First-principles data

m-hafnium oxide, complex formed by a N substitutional on O and an In substitutional on Hf (N_{O}–In_{Hf}), in its lowest form at each charge
functional: HSE06
remark: the supercell may bias an open shell's anisotropy; not checked against measurements
ΔEf (q = +1, EF = E_VBM) at a hydrostatic volume change ΔV/V0 = -1.5%: 101 meV
ΔEf (q = +1, EF = E_VBM) at a hydrostatic volume change ΔV/V0 = +1.5%: -102 meV
strain-induced shift in formation energy under -2% in-plane biaxial strain on (001), q = +1, EF = E_VBM: 122 meV
strain-induced shift in formation energy under +2% in-plane biaxial strain on (001), q = +1, EF = E_VBM: -210 meV
formation energy change ΔE_form at the VBM for defect charge +1 (uniaxial stress ∥ [100], -1% strain): 34 meV
formation energy change ΔE_form at the VBM for defect charge +1 (uniaxial stress ∥ [100], +1% strain): -36 meV

hydroxyl-covered anatase TiO2(001) with a terminal OH density of 4.7 × 10¹⁴ cm⁻², O atom (in C2H7O3Ti; bonded to C and Ti) of the adsorbed product of the step O-Ti(OMe)3* + H2O → O-Ti(OH)(OMe)2* + MeOH (earlier: Ti(OMe)4 monomer binds at O-H and loses OMe as MeOH), coverage 0.78 per nm²
functional: r2SCAN ΔSCF on r2SCAN+rVV10 geometries
remark: its lab check passed, but had no case like this; the real surface's full reconstruction is left out; the product may have lower forms
binding energy Eb of the oxygen 1s level with respect to the vacuum level of the surface without adsorbates (calibrated to one measured line): 536.80 eV
O 1s core-level shift with respect to the substrate line: 1.15 eV
initial-state contribution to the O 1s core-level shift relative to the substrate peak: -0.01 eV
ΔBE_final(O 1s) vs. substrate peak: 1.16 eV

InAlP2 (P-4m2) with O on 6.25% of the P sites (1.4×10²¹ cm⁻³), ordered alloy, periodic array of neutral dopants, at the undoped r2SCAN lattice, no spin-orbit coupling
functional: LAK on r2SCAN geometries
remark: not checked against measurements
energy of the electron valley a fraction 0.21 from Γ toward Z, referenced to the CBM, undoped host: 0.137 eV
change on doping in the energy of the conduction valley at 0.21 of the way from Γ to Z relative to the band edge: -0.045 eV
R-valley energy referenced to the CBM in the undoped host: 0.324 eV

additional rhodium atom in the amorphous Zr2Al2O7 matrix, Fermi level at mid-gap
functional: r2SCAN
remark: not checked against measurements; a learned potential made the glass
ground-state charge state: 1 e

amorphous phase of Na2Si2O5, reaction Na-O + NH3 → Na-NH2 + H-O of one molecule with one Na-O bond, at one 2.33 Å bond picked as typical, with the attacked Na bonded to 5 O, and the leaving O to 1 Si and 3 Na at angles of 94°, 101° and 113° to the bond
functional: PBE0-D3(BJ) on r2SCAN+rVV10 geometries
remark: barely checked against measurements; a learned potential made the glass; other bonds change too; probably about 0.2 eV too low, to judge by coupled cluster on molecules; the search is unsure in glasses with a metal; the attacked bond doesn't fully break
energy of the transition state with respect to the separated reactants (free molecule and glass): 1.83 eV
reaction barrier measured from the molecule's most stable state beside the bond: 2.19 eV

the gas-phase reaction Ru(Me-amd)2(CO)2 → Ru(Me-amd)2(CO) + CO, Me-amd: N,N'-dimethylacetamidinato
functional: a collision-limit estimate on ωB97M-V//PBE0-D3(BJ)
remark: not checked against measurements
log10 of an upper bound on the high-pressure rate constant in s⁻¹ at 200 °C: 0.3

step from cyclo[CCCH2CH2CH(O)CCH2CH]* and O* (initial state) to cyclo[CCCH2CH2CH(O)CCHCH]* and OH* (final state) on the Ir(100) facet
functional: RPBE//rev-vdW-DF2
remark: not checked against measurements
ΔrE for separately adsorbed species: -0.20 eV

interstitial oxygen in amorphous indium zinc oxide (In:Zn = 5:1), mean over sites
functional: HSE06 + transition-state theory with r2SCAN prefactors
remark: a learned potential made the glass; not checked against measurements; it may sooner change its charge at most sites; a lower hop is often missed
log10 k_hop, O-O bond passing to a different O pair via the lowest barrier, k in s⁻¹, q = 0, 100 °C: -7.0
log10 k_hop, O-O bond passing to a different O pair via the lowest barrier, k in s⁻¹, q = 0, 250 °C: -1.3
log10 k_hop, O-O bond passing to a different O pair via the lowest barrier, k in s⁻¹, q = 0, 400 °C: 2.0

a shorted capacitor of tetragonal (P4mm) KNbO3 (001) between Fe(001) electrodes, 17 cation planes thick, ending in KO, bcc Fe strained to fit the film, abrupt single-domain model, planes counted from the interface that the polarization points away from
functional: r2SCAN+rVV10
remark: not checked against measurements
average cation Bader charge in cation layer 7: 0.83 e
average cation Bader charge in cation layer 8: 2.87 e
average cation Bader charge in cation layer 9: 0.83 e
average cation Bader charge in cation layer 10: 2.87 e
average cation Bader charge in cation layer 11: 0.83 e
average cation Bader charge in cation layer 12: 2.87 e

interstitial H near the Si3N4/Si(111) interface, 0.3 Å into the Si from interface 1, bonded to 1 N at charge +1, bonded to 1 Si at charge -1
functional: r2SCAN
remark: one site in one model; one charge is only metastable; the same calculation in HSE06 missed its lab check
Fermi energy relative to the Si VBM at which charge states 0 and -1 are equally stable: 1.07 eV

GaSb:Ca (F-43m, N_Ca = 5.5×10²⁰ cm⁻³, 3.12% of Ga sites), periodic array of neutral dopants, at the undoped r2SCAN+rVV10 lattice, site symmetry 3m, no spin-orbit coupling
functional: r2SCAN
remark: the same calculation in HSE06 missed its lab check; another form is close in energy, and other methods may prefer it
shift of the absorption edge to higher energy: 0.434 eV
optical m* for p-type carriers: 0.351 m0
unscreened plasma frequency: 1.47 eV

C-doped Ag Σ5 (210)[001] symmetric tilt grain boundary (fcc), one solute atom per 0.75 nm²
functional: RPBE
remark: the same calculation in r2SCAN missed its lab check
ΔE_seg for the lowest-energy segregation site, bulk Ag interstitial reference (negative = attractive): -0.20 eV